PBEsol ΔSCF on HSE06 geometries gives a Si atom (bonded to 3 Si at 2.31 to 2.33 Å and 1 Ge at 2.37 Å; 4.0 Å from the defect's centre; 6.0 Å into the Si0.75Ge0.25 from the Si0.75Ge0.25/SiO2 interface at the channel's upper face) at C on Si's site with added H (charge 0; spin moment 1 μB; 3.1 Å into the Si0.75Ge0.25 from the Si0.75Ge0.25/SiO2 interface at the channel's upper face) in a stack of HfO2/SiO2 on strained Si0.75Ge0.25(001) with the in-plane lattice constant of Si (remark: atoms' shifts narrowly missed their lab check; one small model of the interface; the alloy is an ordered stand-in; the frozen core made Si's shifts 12% too large in test molecules) a Si 2p initial-state shift referenced to the same atom without the defect of -0.10 eV and a core-hole screening contribution to the Si 2p shift with respect to the same atom in the absence of the defect of -0.01 eV.
PBEsol ΔSCF on HSE06 geometries predicts that a Si atom (bonded to 1 O at 1.83 Å and 3 C at 1.85 to 1.86 Å; 1.9 Å from the defect's centre; 2.3 Å into the 4H-SiC from the interface) at a C vacancy (charge +1; spin moment 1 μB; 2.2 Å into the 4H-SiC from the interface) in a stack of SiO2 layer on the 4H-SiC(11-20) surface (remark: atoms' shifts narrowly missed their lab check; one small model of the interface; atoms move off their sites; the frozen core made Si's shifts 12% too large in test molecules) has a ΔE_init(Si 2p) relative to the mean binding energy inside defect-free 4H-SiC of 1.24 eV and a Si 2p final-state shift with respect to the mean line in the interior of pristine 4H-SiC of 0.12 eV.
PBEsol ΔSCF on HSE06 geometries gives a Si atom (bonded to 1 H at 1.50 Å, 2 O at 1.64 Å and 1 Si at 2.28 Å; bonded to the added H; 0.5 Å into the amorphous SiO2 from the interface) at interstitial H (charge 0; spin moment 1 μB; 0.1 Å into the Si from the interface) in a stack of SiO2 on (001) silicon (model 2) (remark: atoms' shifts narrowly missed their lab check; one small model of the interface; the frozen core made Si's shifts 12% too large in test molecules) a Si 2p initial-state shift referenced to the same atom without the defect of -0.34 eV and a core-hole screening contribution to the Si 2p shift with respect to the same atom in the absence of the defect of 0.22 eV.